1. Ti₂Bi (100) (space group No. 139), 8.1 Å film: PET-MAD-S 1.6 (machine-learned potential) (remark: doubtful: the cells may differ in a second way, such as a distortion that only some of them made, so their differences needn't come from the stated change) γ_surf 1.33 J/m²
2. ZnWO₄ (zinc tungsten oxide) (space group No. 14), (001) facet, 10.3 Å film: r2SCAN+rVV10 γ_surf 0.97 J/m²
3. GaAl₃P₂Sb₂ (010) (space group No. 8), 4.1 Å film: AM05 (remark: doubtful: it includes the strain energy of another functional's geometry) γ_surf 0.55 J/m²
4. TaV₃Ga₂C₂ (112̄0) (space group No. 156), 7.4 Å film: r2SCAN meta-GGA γ_surf 2.73 J/m²